Compound	Space group	System	Functional	Remark	Conductivity relative to bulk at the same constant relaxation time
Al (aluminum)	Fm-3m	unsupported (111) film with a thickness of 1.84 nm, made, 8 atomic layers, 300 K, current along [1-21]	r²SCAN	not checked against measurements	0.714